hexagonal Na₃Ca₃AlAs₄ (space group P6₃mc), Si atom occupying an As lattice site (4-fold site), 1/16 substitution
functional: LDA
remark: doubtful: the moment doesn't fit the electron count, so bands are partly filled on this k-mesh
calculated widest gap near the Fermi level: 0.724 eV
calculated gap between filled and empty levels: 0.000 eV

trigonal Hf₂Se₃Te (space group P3m1)
functional: SG4
density of states within about 0.4 eV of the Fermi level: 0.182 states/eV per atom

YNpSb2 (space group P4/mmm), Zr substituting for Np, 1 in 8
functional: GGA-PBEsol
lattice constant a: 4.310 Å
lattice constant c: 6.083 Å
mean distance from the doped site to its 6 nearest neighbours: 2.978 Å
change in volume per atom: -1.020 %

Mn4CoAl5 (space group P4/mmm)
functional: r²SCAN
formation energy: -0.36 eV/atom

Zr3FeCo2Ga3 (space group P-62m)
functional: MACE-MPA-0 (machine-learned potential)
bulk modulus: 137 GPa

monoclinic potassium dichloroiodate (space group C2/c), (001) face, 17.3 Å thick
functional: sX-LDA
ionization energy: 6.99 eV

monoclinic Sc₂In₃GaN₆ (space group C2/m), (100) face, 9.6 Å thick
functional: r²SCAN
mean distance to the nearest neighbour: 2.097 Å
distance between the film's outermost nuclei: 8.071 Å
shortest distance between two atoms: 1.956 Å

monoclinic CsBC₄N₄ (space group C2/c), neutral B-site vacancy, simulation box of 40 atoms
functional: r2SCAN+rVV10
net spin moment of the cell: 1 μB
largest spin moment on one atom: 0.092 μB

hexagonal Mg₁₄CuAl (space group P6̄m2), neutral Al-on-Mg antisite defect (next to 1 Al, 1 Cu and 10 Mg), simulation box of 48 atoms
functional: r²SCAN
mean outward shift of the defect site's first shell of neighbours: -0.052 Å
largest shift of a host atom: 0.179 Å

Pt6Zn8Al (space group R-3), neutral H interstitial, 30-atom cell
functional: r²SCAN
largest shift of a host atom: 0.234 Å

triclinic RaI₃Br (space group P1)
functional: r²SCAN
mean distance from Br to its nearest neighbour: 3.053 Å

Mg3ZnC4N8 (space group R-3m)
functional: PET-OMat-S (machine-learned potential)
formation energy: -0.55 eV/atom

orthorhombic Ti₆Ir₅ (space group Cmmm), (010) face, 19.0 Å thick
functional: HSE
density of states within about 0.2 eV of the Fermi level: 0.495 states/eV per atom

hexagonal TiCo₆Sn₆ (space group P6/mmm)
functional: GGA-PBEsol
elastic constant C13: 86.91 GPa
elastic constant C33: 345.7 GPa
elastic constant C44: 64.80 GPa
largest spin moment on one atom: 0.551 μB
Poisson's ratio (Hill average): 0.278
longitudinal speed of sound in a polycrystal: 5.332 km/s

tetragonal LiInMn₄Rh₆ (space group I4/mmm)
functional: optB88-vdW
density of states within about 0.4 eV of the Fermi level: 0.857 states/eV per atom
spin polarisation near the Fermi level: 60.76 %
largest spin moment on one atom: 3.279 μB

B20 PtAl, Pd atom occupying an Al lattice site, 1/16 substitution
functional: PBEsol+DMFT
largest lasting moment of a d shell in the paramagnet: 0.036 μB
largest instantaneous moment of a d shell: 0.736 μB

full-Heusler TiNi₂Sn, (110) face, 4.3 Å thick
functional: r2SCAN+rVV10
density of states within about 0.2 eV of the Fermi level: 0.883 states/eV per atom

triclinic CaGe₂O₅, As atom occupying an O lattice site (site 1 of 5), 1/20 substitution
functional: HSE
remark: doubtful: it includes the strain energy of another functional's geometry
substitution energy: 6.91 eV

In₇GaSe₅S₃, Sn atom occupying an In lattice site (site 1 of 7) in a sheet, 1/14 substitution
functional: GGA-PBEsol
remark: doubtful
work function: 4.44 eV

rhombohedral tantalum diselenide (space group R3̄m), sheet, 1L
functional: rVV10
cleavage energy: 0.45 J/m2

orthorhombic Co₃Ag (space group Pmmn)
functional: HSE12
calculated band gap: 0.00 eV

cubic Sr₂OsH₆ (space group Fm3̄m), (110) face, 5.3 Å thick
functional: GGA-PBEsol
ionization energy: 3.69 eV

monoclinic ZrVO₄ (space group P2/c), neutral vanadium-site vacancy, simulation box of 24 atoms
functional: HSE
calculated widest gap near the Fermi level: 1.429 eV
calculated gap between filled and empty levels: 0.407 eV
net spin moment of the cell: 1 μB
largest spin moment on one atom: 0.417 μB

YAuO2 (space group P63/mmc), Al substituting for Y, 1 in 8
functional: r²SCAN
substitution energy: 2.90 eV

orthorhombic Mg₄YCu (space group Cmmm)
functional: r2SCAN+SOC
density of states within about 0.4 eV of the Fermi level: 0.498 states/eV per atom

TaSn (space group P213), (001) surface, 5.4 Å film
functional: r2SCAN+SOC
density of states within about 0.2 eV of the Fermi level: 0.629 states/eV per atom

B2TeSeS2 (space group P-1)
functional: rVV10
hole mass (harmonic mean over directions): 0.575 m_e

tetragonal Ir₂Co (space group I4/mmm), (101) face, 10.3 Å thick
functional: HSE
density of states within about 0.2 eV of the Fermi level: 0.633 states/eV per atom
spin polarisation near the Fermi level: 1.83 %
largest spin moment on one atom: 2.326 μB

rhombohedral Sr₂AsI (space group R3̄m)
functional: HISS
calculated band gap: 2.42 eV

tetragonal MoPt₂Cu (space group P4/mmm), W atom occupying a Mo lattice site, 1/8 substitution
functional: r²SCAN
substitution energy: 0.11 eV

CuGeP₂, (110) film, roughly 8 angstroms thick, using the ordered phase's crystallographic axes
functional: LDA
density of states within about 0.2 eV of the Fermi level: 0.318 states/eV per atom

cubic YAg₂Al (space group Fm3̄m), (110) face, 7.1 Å thick
functional: HSE
work function: 3.72 eV